Task: estimate the r²SCAN result for an O atom (bonded to 2 In and 1 Ga; 2.08 Å from the defect) at an O vacancy with two H 3.5 and 4.1 Å away (charge 0; as two H on metals; the missing O was bonded to 1 In and 2 Ga; the metals nearest to the vacant site are Ga at 2.0 Å, In at 2.0 Å, Ga at 2.3 Å, In at 3.0 Å and In at 3.5 Å) in non-crystalline In-Ga oxide of metal composition In:Ga = 1:2 (remark: such values missed their lab check; a learned potential made the glass).
Answer: ¹⁷O quadrupole coupling C_Q (eQV_zz/h) 4.01 MHz and electric-field-gradient (EFG) asymmetry η 0.60

Q: What does r²SCAN give for an O atom (bonded to 3 Ga; 3.30 Å from the defect) at interstitial H (charge -1; as H on metal; nearest metals Ga at 1.6 Å, Zn at 2.4 Å, Ga at 2.8 Å, Zn at 2.9 Å and Ga at 3.0 Å) in amorphous In-Ga-Zn oxide (In:Ga:Zn = 1:4:1) (remark: such values missed their lab check; a learned potential made the glass; usually not the lowest form at this charge)?
A: The ¹⁷O quadrupole coupling C_Q (eQV_zz/h) is 5.20 MHz and the electric-field-gradient (EFG) asymmetry η is 0.46.